Computed values

Q: What does r2SCAN+rVV10 give for titanium-doped Hf0.5Zr0.5O2, orthorhombic, space group Pbcn (No. 60), 6.25% cation-site doping (in-plane cell vectors of the polar phase's (001) plane scaled by -1% biaxial strain, own orientation of lowest energy, one special quasi-random Hf15Zr15Ti2O64 cell)?
A: The volume per cation is 36.30 Å^3 and the average in-plane stress (positive = tensile, negative = compressive) is 1.7 GPa.

Task: estimate the HSE06 on r2SCAN+rVV10 geometries result for a single SnTe sheet adopting the SnS crystal structure (under -2% uniaxial strain along the zigzag direction, armchair lattice constant fixed, relaxed from a polar initial structure) (remark: not checked against measurements).
Answer: 2D polarization (in-plane) 212 pC/m and cation effective charge over the full polar displacement 6.9 e

Q: What does HSE06 + transition-state theory with r2SCAN prefactors give for an O vacancy in amorphous Ga-Zn oxide (Ga:Zn = 1:1) (162-atom sample no. 5) (remark: a learned potential made the glass; not checked against measurements; a lower path may be missing)?
A: The log₁₀(D / cm² s⁻¹) in charge state +2 at 100 °C is -21.9, the log₁₀(D / cm² s⁻¹) in charge state +2 at 200 °C is -17.7, the log₁₀(D / cm² s⁻¹) in charge state +2 at 300 °C is -15.0 and the log₁₀(D / cm² s⁻¹) in charge state +2 at 400 °C is -13.1.

Q: What does r2SCAN-D4//ωB97X-D3(BJ) give for NO⁻ formation from gaseous Rh(CO)3(NO) by electron-induced ion-pair dissociation, leaving Rh(CO)3⁺ (remark: not checked against measurements)?
A: The thermochemical threshold E_th(0 K) is 9.36 eV.